First-principles data

HSE06 ΔSCF on r2SCAN geometries predicts that a Ga atom (with a share of the trapped electrons; neighbours O at 1.88, 1.94, 1.98 and 2.15 Å; nearest metal In at 2.59 Å; 2.0 Å from the defect) at an O vacancy holding one H (charge -1; as H on metal; the missing O was bonded to 1 In, 1 Ga and 2 Zn; nearest metals Zn at 1.9 Å, Zn at 2.0 Å, Ga at 2.0 Å, In at 2.2 Å and Zn at 2.8 Å) in amorphous In-Ga-Zn oxide (In:Ga:Zn = 1:3:6) (remark: not checked against measurements; a learned potential made the glass; it may ionize in a larger cell; metals trap two of the electrons, and in HSE06 such forms are almost never as stable as charge +1; without the cell's charged background, about 0.2 eV higher per unit of positive charge) has a Ga 2p chemical shift in binding energy, referenced to the average of all Ga sites in the defect-free film of -0.86 eV.
HSE06 on r2SCAN+rVV10 geometries gives AlN with dual cation substitution by Zn (8.33%) and Ti (8.33%) in the layered-hexagonal (h-BN-type) phase, layers held planar (clamped to the wurtzite phase's (0001) plane at -2% biaxial strain, one quasi-random Al40Zn4Ti4N48 cell) (remark: not checked against measurements) a relative energy with respect to the wurtzite film of 507.0 meV per formula unit.
binary-encounter-Bethe (BEB) theory on G0W0 levels//ωB97X-D3(BJ) gives gaseous CH2C≡CH (name: propargyl radical) (remark: not checked against measurements) a total ionisation cross section σ_ion for 10 eV electrons of 0.113 Å², a total ionisation cross section σ_ion for 12 eV electrons of 0.461 Å², a total ionisation cross section σ_ion for 15 eV electrons of 1.28 Å², a total ionisation cross section σ_ion for 20 eV electrons of 2.76 Å², a total ionisation cross section σ_ion for 30 eV electrons of 5.00 Å² and a total ionisation cross section σ_ion for 50 eV electrons of 6.79 Å².
LAK on r2SCAN geometries gives an O atom (bonded to 1 Ga and 3 Zn; 2.95 Å from the defect) at an O vacancy holding one H (charge +1; as H on metal; the missing O was bonded to 2 Ga and 1 Zn; nearest metals Zn at 1.9 Å, Ga at 2.0 Å, Ga at 3.1 Å, Zn at 3.3 Å and Zn at 3.5 Å) in amorphous Ga-Zn oxide (Ga:Zn = 1:1) (remark: such values missed their lab check; a learned potential made the glass) a C_Q (e²qQ/h) of ¹⁷O of -2.31 MHz.
r2SCAN + Landauer transport gives Sn-for-Si substitution at the (131) twin boundary of C54-TiSi2 (2.74 solute atoms per nm², with a the shortest axis and c the longest) (remark: this method missed its lab check on pure metals' clean boundaries; may not be converged) a segregation-induced change in GB specific resistance of -0.22 fΩ m², an area-normalized resistance of 1.72 fΩ m², a 1 − T̄ (T̄ = mean electron transmission probability) of 51.7 % and a G/A (Landauer) of 0.3011 ×10¹⁵ S/m².
ωB97M-V/SMD//B3LYP-D4 gives the aqueous cleavage of the Si-Ge bond of SiH(GeH3)2-GeH3 (a cluster model of SiGe) by HF2⁻ with NH4⁺ (3 further explicit waters, etchant at 1 mol/L, its parts already together, associative path) (remark: this method missed its lab check) a ΔE_elec of the reactant complex vs. separated reactants of -31.9 kJ mol⁻¹, a ΔE_elec of TS1 (Si–F formation, 2 H transfers) vs. separated reactants of 17.9 kJ mol⁻¹, a ΔE_elec of the first intermediate (adduct) vs. separated reactants of 11.3 kJ mol⁻¹, an electronic energy of IM2 (bond cleaved, new group attached to the centre) with respect to the isolated reactants of 38.7 kJ mol⁻¹, a ΔE(TS3, H transfer) relative to isolated reactants of 46.5 kJ mol⁻¹ and an electronic energy of the product complex relative to the isolated reactants of -88.8 kJ mol⁻¹.
DD-r2SCAN predicts that the Sn_Ga–V_Zn complex in InGaZnO4 (P2/m, No. 10) (with its cations ordered, net spin 1 μB at charge 0 and 0 μB at charge -1) (remark: one charge is never the lowest (negative U); from an extrapolated curve; such barriers missed their lab check, and real ones can be far lower) has a classical barrier to hole trapping by the defect in charge state -1, from configuration-coordinate curves of 0.08 eV.
RPBE + transition-state theory with r2SCAN vibrations predicts that a vacant Si site at the Pd-terminated (11-20) facet of Pd2Si (structure type Fe2P) (ideal cut, lowest-energy termination) (remark: the same calculation in r2SCAN missed its lab check on pure metals' adatoms; its lowest form is Pd vacancy plus Pd on Si's site; the vibrations may not be converged with the k-points; a lower path may exist; this ideal face wouldn't be stable in equilibrium; the crystal distorts easily, so it may depend on the cell; may be far off, as the crystal is nearly unstable) has a log10 of the surface-defect hopping diffusivity in cm²/s at 300 °C, parallel to [001] of -5.4, a log10 of the surface diffusion coefficient for mass transport times layer thickness, δD_s in cm³/s, at 100 °C along [001] for the stoichiometric crystal of -29.8, a log10 of the surface diffusion coefficient for mass transport times layer thickness, δD_s in cm³/s, at 300 °C along [001] for the stoichiometric crystal of -23.9 and a log10 of the surface diffusion coefficient for mass transport times layer thickness, δD_s in cm³/s, at 400 °C along [001] for the stoichiometric crystal of -22.2.
r2SCAN-D4//ωB97X-D3(BJ) predicts that the homogeneous gas-phase silylation step MoOCl3 + SiH2Cl2 → MoO(SiHCl2)Cl2 + HCl (remark: not checked against measurements) has a 298 K reaction enthalpy of 68.2 kJ mol⁻¹.
DD-PBE0 on HSE06 geometries predicts that Ir on Ga's site in β-Ga2O3 (C2/m) (charge +2, spin 1, on the Ga site with 6 O at a mean 2.00 Å, about Cs symmetry, nucleus: Ga with 6 O at 1.90 to 2.21 Å, 3.17 Å from the atom with the most spin, mean of 2 alike) (remark: the isotropic part lacks core polarization) has a Fermi contact term for ⁶⁹Ga of 14.0 MHz and a b(⁶⁹Ga) (axial hf term, A∥ = a + 2b) of 1.51 MHz.
harmonic transition-state theory on RPBE//rev-vdW-DF2 gives the elementary step AlH(CH3)2* → Al(CH3)2* + H* on the Al/Cu-terminated η2-CuAl(001) surface, with cell axes ordered b < c < a a log10 of the forward rate coefficient in s⁻¹ at 200 °C of 5.8, a log10 of the forward rate coefficient in s⁻¹ at 300 °C of 7.2, a log10 of the forward rate coefficient in s⁻¹ at 400 °C of 8.1, a common logarithm of the rate constant of the back reaction in s⁻¹ per site, at 300 °C and unit coverages of 9.0 and a log10 of the fraction of gas-phase collisions with the surface that lead to reaction at 300 °C of -2.6.
HSE predicts that the C_O–Cu_i complex in sapphire (Al2O3) (charge +1, spin 1, about C1 symmetry, nucleus: O with 4 Al at 1.92 to 2.07 Å and 1 Cu at 2.10 Å, 2.8 Å from the atom with the most spin) has a ¹⁷O A-tensor eigenvalue of smallest magnitude of -14.7 MHz, a ¹⁷O HFC principal value A_ii (second largest in magnitude) of -15.6 MHz, a ¹⁷O A-tensor eigenvalue of largest magnitude of -29.7 MHz and a core-polarisation term of the isotropic ¹⁷O HFCC of 3.78 MHz.